Calculated properties

Q: What does LAK + Boltzmann transport with a constant mean free path give for tetragonal LaIr₂As₂ [P4/nmm] (r2SCAN structure) (remark: the same calculation in r2SCAN missed its lab check)?
A: The ordinary Hall coefficient R0 at 295 K in a weak field parallel to a (negative for electron-like carriers) is 2.00 ×10⁻¹⁰ m³/C, the ordinary Hall coefficient R0 in the low-field limit (T = 295 K, H ∥ c, negative for electrons) is 5.21 ×10⁻¹⁰ m³/C and the direction-averaged initial slope dρ_H/dB of the ordinary Hall resistivity at 295 K (negative if electron-like) is 3.07 ×10⁻¹⁰ m³/C.

Task: estimate the LAK + Boltzmann transport with a constant mean free path result for orthorhombic ZrRhP [Pnma] (r2SCAN structure, axes b < a < c) (remark: the same calculation in r2SCAN missed its lab check; its Fermi surface is small, so slight doping could change this greatly; the mean Hall coefficient's sign depends on the scattering that is assumed).
Answer: ordinary Hall coefficient R0 at 295 K in a weak field parallel to a (negative for electron-like carriers) 17.9 ×10⁻¹⁰ m³/C, ordinary RH at 295 K (H ∥ b, low-field limit, negative if electron-like) 19.3 ×10⁻¹⁰ m³/C, ordinary Hall coefficient R0 in the low-field limit (T = 295 K, H ∥ c, negative for electrons) 116 ×10⁻¹⁰ m³/C and direction-averaged initial slope dρ_H/dB of the ordinary Hall resistivity at 295 K (negative if electron-like) 51.0 ×10⁻¹⁰ m³/C

Task: estimate the r²SCAN+SOC + Boltzmann transport with a constant mean free path result for C15 NaPt₂ (r2SCAN structure) (remark: the same calculation in r2SCAN missed its lab check).
Answer: normal Hall coefficient at 295 K (low field, negative for n-type conduction) 1.81 ×10⁻¹⁰ m³/C

Task: estimate the PBEsol + Boltzmann transport with a constant relaxation time result for tetragonal LaCo₂B₂ [I4/mmm] (r2SCAN structure) (remark: the same calculation in r2SCAN missed its lab check on Hall coefficients for a constant mean free path).
Answer: ordinary Hall coefficient R0 at 295 K in a weak field parallel to a (negative for electron-like carriers) -0.420 ×10⁻¹⁰ m³/C, ordinary Hall coefficient R0 in the low-field limit (T = 295 K, H ∥ c, negative for electrons) 3.90 ×10⁻¹⁰ m³/C and direction-averaged initial slope dρ_H/dB of the ordinary Hall resistivity at 295 K (negative if electron-like) 1.02 ×10⁻¹⁰ m³/C

Q: What does HSE06 + Boltzmann transport with a constant mean free path give for fcc copper (r2SCAN structure) (remark: the same calculation in r2SCAN missed its lab check)?
A: The normal Hall coefficient at 295 K (low field, negative for n-type conduction) is -0.375 ×10⁻¹⁰ m³/C.

Q: What does r²SCAN + Boltzmann transport with a constant relaxation time give for orthorhombic CaAuSn [Imm2] (r2SCAN structure, axes a < b < c) (remark: this method missed its lab check on Hall coefficients for a constant mean free path; a component's sign depends on the scattering that is assumed; so anisotropic that a polycrystal's value can lie far from the mean)?
A: The ordinary Hall coefficient R0 at 295 K in a weak field parallel to a (negative for electron-like carriers) is 3.34 ×10⁻¹⁰ m³/C, the ordinary RH at 295 K (H ∥ b, low-field limit, negative if electron-like) is 32.4 ×10⁻¹⁰ m³/C, the ordinary Hall coefficient R0 in the low-field limit (T = 295 K, H ∥ c, negative for electrons) is 1.98 ×10⁻¹⁰ m³/C and the direction-averaged initial slope dρ_H/dB of the ordinary Hall resistivity at 295 K (negative if electron-like) is 12.6 ×10⁻¹⁰ m³/C.

Task: estimate the r²SCAN+SOC + Boltzmann transport with a constant relaxation time result for rhombohedral tin triphosphide [R-3m] (r2SCAN structure) (remark: the same calculation in r2SCAN missed its lab check on Hall coefficients for a constant mean free path).
Answer: ordinary Hall coefficient R0 at 295 K in a weak field parallel to a (negative for electron-like carriers) -8.19 ×10⁻¹⁰ m³/C, ordinary Hall coefficient R0 in the low-field limit (T = 295 K, H ∥ c, negative for electrons) -5.30 ×10⁻¹⁰ m³/C and direction-averaged initial slope dρ_H/dB of the ordinary Hall resistivity at 295 K (negative if electron-like) -7.23 ×10⁻¹⁰ m³/C

Task: estimate the LAK + Boltzmann transport with a constant relaxation time result for tetragonal Li₂PdH₂ [I4/mmm] (r2SCAN structure) (remark: the same calculation in r2SCAN missed its lab check on Hall coefficients for a constant mean free path; so anisotropic that a polycrystal's value can lie far from the mean).
Answer: ordinary Hall coefficient R0 at 295 K in a weak field parallel to a (negative for electron-like carriers) -5.41 ×10⁻¹⁰ m³/C, ordinary Hall coefficient R0 in the low-field limit (T = 295 K, H ∥ c, negative for electrons) -4.96 ×10⁻¹⁰ m³/C and direction-averaged initial slope dρ_H/dB of the ordinary Hall resistivity at 295 K (negative if electron-like) -5.26 ×10⁻¹⁰ m³/C

Task: estimate the LAK + Boltzmann transport with a constant relaxation time result for cubic Ru₂NbAl [Fm-3m] (r2SCAN structure) (remark: the same calculation in r2SCAN missed its lab check on Hall coefficients for a constant mean free path; its Fermi surface is small, so slight doping could change this greatly; it has a gap, or nearly one, in some functional, so may be no metal).
Answer: normal Hall coefficient at 295 K (low field, negative for n-type conduction) -337 ×10⁻¹⁰ m³/C

Q: What does PBEsol + Boltzmann transport with a constant mean free path give for tetragonal BaPdSn₃ [I4mm] (r2SCAN structure) (remark: the same calculation in r2SCAN missed its lab check; a component's sign depends on the scattering that is assumed)?
A: The ordinary Hall coefficient R0 at 295 K in a weak field parallel to a (negative for electron-like carriers) is -0.838 ×10⁻¹⁰ m³/C, the ordinary Hall coefficient R0 in the low-field limit (T = 295 K, H ∥ c, negative for electrons) is 5.59 ×10⁻¹⁰ m³/C and the direction-averaged initial slope dρ_H/dB of the ordinary Hall resistivity at 295 K (negative if electron-like) is 1.30 ×10⁻¹⁰ m³/C.

Task: estimate the HSE06 + Boltzmann transport with a constant relaxation time result for hexagonal NiPdSi [P-62m] (r2SCAN structure) (remark: the same calculation in r2SCAN missed its lab check on Hall coefficients for a constant mean free path; the mean Hall coefficient's sign depends on the scattering that is assumed).
Answer: ordinary Hall coefficient R0 at 295 K in a weak field parallel to a (negative for electron-like carriers) 2.33 ×10⁻¹⁰ m³/C, ordinary Hall coefficient R0 in the low-field limit (T = 295 K, H ∥ c, negative for electrons) -10.2 ×10⁻¹⁰ m³/C and direction-averaged initial slope dρ_H/dB of the ordinary Hall resistivity at 295 K (negative if electron-like) -1.86 ×10⁻¹⁰ m³/C

Q: What does LAK + Boltzmann transport with a constant mean free path give for hexagonal ZrMoP [P-62m] (r2SCAN structure) (remark: the same calculation in r2SCAN missed its lab check; the mean Hall coefficient's sign depends on the scattering that is assumed; so anisotropic that a polycrystal's value can lie far from the mean)?
A: The ordinary Hall coefficient R0 at 295 K in a weak field parallel to a (negative for electron-like carriers) is 4.43 ×10⁻¹⁰ m³/C, the ordinary Hall coefficient R0 in the low-field limit (T = 295 K, H ∥ c, negative for electrons) is -6.18 ×10⁻¹⁰ m³/C and the direction-averaged initial slope dρ_H/dB of the ordinary Hall resistivity at 295 K (negative if electron-like) is 0.896 ×10⁻¹⁰ m³/C.

Q: What does r²SCAN+SOC + Boltzmann transport with a constant mean free path give for orthorhombic zirconium diphosphide [Pnma] (r2SCAN structure, axes b < a < c) (remark: the same calculation in r2SCAN missed its lab check; the mean Hall coefficient's sign depends on the scattering that is assumed; so anisotropic that a polycrystal's value can lie far from the mean)?
A: The ordinary Hall coefficient R0 at 295 K in a weak field parallel to a (negative for electron-like carriers) is 21.7 ×10⁻¹⁰ m³/C, the ordinary RH at 295 K (H ∥ b, low-field limit, negative if electron-like) is -42.9 ×10⁻¹⁰ m³/C, the ordinary Hall coefficient R0 in the low-field limit (T = 295 K, H ∥ c, negative for electrons) is -1.25 ×10⁻¹⁰ m³/C and the direction-averaged initial slope dρ_H/dB of the ordinary Hall resistivity at 295 K (negative if electron-like) is -7.48 ×10⁻¹⁰ m³/C.

Task: estimate the r²SCAN+SOC + Boltzmann transport with a constant mean free path result for rhombohedral zirconium(I) chloride [R-3m] (r2SCAN structure) (remark: the same calculation in r2SCAN missed its lab check; without dispersion, so weakly bound layers or chains may lie too far apart; the lattice has imaginary phonons at 295 K in one or more functionals; the mean Hall coefficient's sign depends on the scattering that is assumed; so anisotropic that a polycrystal's value can lie far from the mean; numerically unsure, as it hardly conducts in one direction).
Answer: ordinary Hall coefficient R0 at 295 K in a weak field parallel to a (negative for electron-like carriers) -156 ×10⁻¹⁰ m³/C, ordinary Hall coefficient R0 in the low-field limit (T = 295 K, H ∥ c, negative for electrons) -27.4 ×10⁻¹⁰ m³/C and direction-averaged initial slope dρ_H/dB of the ordinary Hall resistivity at 295 K (negative if electron-like) -113 ×10⁻¹⁰ m³/C

Task: estimate the HSE06 + Boltzmann transport with a constant relaxation time result for hexagonal YZnGa [P6₃/mmc] (r2SCAN structure) (remark: the same calculation in r2SCAN missed its lab check on Hall coefficients for a constant mean free path; a component's sign depends on the scattering that is assumed).
Answer: ordinary Hall coefficient R0 at 295 K in a weak field parallel to a (negative for electron-like carriers) 1.31 ×10⁻¹⁰ m³/C, ordinary Hall coefficient R0 in the low-field limit (T = 295 K, H ∥ c, negative for electrons) 3.35 ×10⁻¹⁰ m³/C and direction-averaged initial slope dρ_H/dB of the ordinary Hall resistivity at 295 K (negative if electron-like) 1.99 ×10⁻¹⁰ m³/C

Q: What does PBEsol + Boltzmann transport with a constant relaxation time give for RhIn3 [P42/mnm] (r2SCAN structure) (remark: the same calculation in r2SCAN missed its lab check on Hall coefficients for a constant mean free path; a component's sign depends on the scattering that is assumed)?
A: The ordinary Hall coefficient R0 at 295 K in a weak field parallel to a (negative for electron-like carriers) is -3.03 ×10⁻¹⁰ m³/C, the ordinary Hall coefficient R0 in the low-field limit (T = 295 K, H ∥ c, negative for electrons) is -19.5 ×10⁻¹⁰ m³/C and the direction-averaged initial slope dρ_H/dB of the ordinary Hall resistivity at 295 K (negative if electron-like) is -8.52 ×10⁻¹⁰ m³/C.

Task: estimate the PBEsol + Boltzmann transport with a constant relaxation time result for trigonal Ti₃O [P312] (r2SCAN structure) (remark: the same calculation in r2SCAN missed its lab check on Hall coefficients for a constant mean free path; a component's sign depends on the scattering that is assumed).
Answer: ordinary Hall coefficient R0 at 295 K in a weak field parallel to a (negative for electron-like carriers) -9.39 ×10⁻¹⁰ m³/C, ordinary Hall coefficient R0 in the low-field limit (T = 295 K, H ∥ c, negative for electrons) 1.89 ×10⁻¹⁰ m³/C and direction-averaged initial slope dρ_H/dB of the ordinary Hall resistivity at 295 K (negative if electron-like) -5.63 ×10⁻¹⁰ m³/C

Task: estimate the r²SCAN + Boltzmann transport with a constant relaxation time result for tetragonal Cs₅Hg₁₉ [I4/m] (r2SCAN structure) (remark: this method missed its lab check on Hall coefficients for a constant mean free path).
Answer: ordinary Hall coefficient R0 at 295 K in a weak field parallel to a (negative for electron-like carriers) -33.7 ×10⁻¹⁰ m³/C, ordinary Hall coefficient R0 in the low-field limit (T = 295 K, H ∥ c, negative for electrons) -17.5 ×10⁻¹⁰ m³/C and direction-averaged initial slope dρ_H/dB of the ordinary Hall resistivity at 295 K (negative if electron-like) -28.3 ×10⁻¹⁰ m³/C

Q: What does LAK + Boltzmann transport with a constant relaxation time give for LuNiGe3 [Cmmm] (r2SCAN structure, axes c < a < b) (remark: the same calculation in r2SCAN missed its lab check on Hall coefficients for a constant mean free path; a component's sign depends on the scattering that is assumed; so anisotropic that a polycrystal's value can lie far from the mean)?
A: The ordinary Hall coefficient R0 at 295 K in a weak field parallel to a (negative for electron-like carriers) is 0.908 ×10⁻¹⁰ m³/C, the ordinary RH at 295 K (H ∥ b, low-field limit, negative if electron-like) is 2.63 ×10⁻¹⁰ m³/C, the ordinary Hall coefficient R0 in the low-field limit (T = 295 K, H ∥ c, negative for electrons) is 1.76 ×10⁻¹⁰ m³/C and the direction-averaged initial slope dρ_H/dB of the ordinary Hall resistivity at 295 K (negative if electron-like) is 1.76 ×10⁻¹⁰ m³/C.

Q: What does HSE06 + Boltzmann transport with a constant mean free path give for tetragonal Al₄Ca [I4/mmm] (r2SCAN structure) (remark: the same calculation in r2SCAN missed its lab check; the mean Hall coefficient's sign depends on the scattering that is assumed; so anisotropic that a polycrystal's value can lie far from the mean)?
A: The ordinary Hall coefficient R0 at 295 K in a weak field parallel to a (negative for electron-like carriers) is -2.67 ×10⁻¹⁰ m³/C, the ordinary Hall coefficient R0 in the low-field limit (T = 295 K, H ∥ c, negative for electrons) is -1.44 ×10⁻¹⁰ m³/C and the direction-averaged initial slope dρ_H/dB of the ordinary Hall resistivity at 295 K (negative if electron-like) is -2.26 ×10⁻¹⁰ m³/C.

Q: What does HSE06 + Boltzmann transport with a constant relaxation time give for trigonal LiZrSe₂ [P-3m1] (r2SCAN structure) (remark: the same calculation in r2SCAN missed its lab check on Hall coefficients for a constant mean free path; the lattice has imaginary phonons at 295 K in one or more functionals; so anisotropic that a polycrystal's value can lie far from the mean)?
A: The ordinary Hall coefficient R0 at 295 K in a weak field parallel to a (negative for electron-like carriers) is -0.282 ×10⁻¹⁰ m³/C, the ordinary Hall coefficient R0 in the low-field limit (T = 295 K, H ∥ c, negative for electrons) is -2.90 ×10⁻¹⁰ m³/C and the direction-averaged initial slope dρ_H/dB of the ordinary Hall resistivity at 295 K (negative if electron-like) is -1.15 ×10⁻¹⁰ m³/C.

Task: estimate the LAK + Boltzmann transport with a constant relaxation time result for monoclinic CaCu₂Sn₂ [C2/m] (r2SCAN structure, axes b < c < a) (remark: the same calculation in r2SCAN missed its lab check on Hall coefficients for a constant mean free path).
Answer: direction-averaged initial slope dρ_H/dB of the ordinary Hall resistivity at 295 K (negative if electron-like) 1.61 ×10⁻¹⁰ m³/C

Task: estimate the LAK + Boltzmann transport with a constant relaxation time result for Nb7B6C3 [Cmmm] (r2SCAN structure, axes a < c < b) (remark: the same calculation in r2SCAN missed its lab check on Hall coefficients for a constant mean free path; so anisotropic that a polycrystal's value can lie far from the mean).
Answer: ordinary Hall coefficient R0 at 295 K in a weak field parallel to a (negative for electron-like carriers) -9.57 ×10⁻¹⁰ m³/C, ordinary RH at 295 K (H ∥ b, low-field limit, negative if electron-like) -9.31 ×10⁻¹⁰ m³/C, ordinary Hall coefficient R0 in the low-field limit (T = 295 K, H ∥ c, negative for electrons) -5.27 ×10⁻¹⁰ m³/C and direction-averaged initial slope dρ_H/dB of the ordinary Hall resistivity at 295 K (negative if electron-like) -8.05 ×10⁻¹⁰ m³/C

Task: estimate the HSE06 + Boltzmann transport with a constant mean free path result for C14 MgZn₂ (r2SCAN structure) (remark: the same calculation in r2SCAN missed its lab check; a component's sign depends on the scattering that is assumed).
Answer: ordinary Hall coefficient R0 at 295 K in a weak field parallel to a (negative for electron-like carriers) 5.72 ×10⁻¹⁰ m³/C, ordinary Hall coefficient R0 in the low-field limit (T = 295 K, H ∥ c, negative for electrons) -1.75 ×10⁻¹⁰ m³/C and direction-averaged initial slope dρ_H/dB of the ordinary Hall resistivity at 295 K (negative if electron-like) 3.23 ×10⁻¹⁰ m³/C